Sn₂BaBr₆ in P-31m by r²SCAN → net magnetic moment μ 0.00 Bohr magnetons per atom
Nb₄Bi₅AgO₁₈ in Cm by HSE06 → computed direct gap Eg^dir 3.68 eV
Mg₂NCl in R-3m by r²SCAN → ΔEf -1.38 eV/atom
AlNaSiO₄ in P2₁/m by r²SCAN → volumetric mass density 3.24 g/cc, E_coh 5.80 eV/atom; vs expt.: AlNaSiO4 (nepheline, P63): density 2.6 g/cm³ (printed as specific gravity)
AlMnHf in Imma, double counting: fixed, bands: pbesol, kelvin: 600 by PBEsol+DMFT at 600 K with a fixed double counting → relative DMFT spectral weight of the magnetic ions at the poorer gap edge (taken as 0 for no gap or a gap set by a wide band) 0.00 %, DMFT average long-lived local moment per Mn atom 1.92 μ_B
MgNi4O5(O2)2 in P2/c by r2SCAN+DMFT at 600 K, paramagnetic → maximum root-mean-square z component of the instantaneous local moment in DMFT 1.85 μ_B, largest long-time local moment (z component, paramagnetic DMFT) 1.77 μ_B
CuAl2-type FeGe₂ (312) surface by r²SCAN → vacuum work function 4.41 eV
Heusler AlNbCo₂ (111) surface in Fm-3m by r²SCAN → E_surf 2.99 J/m^2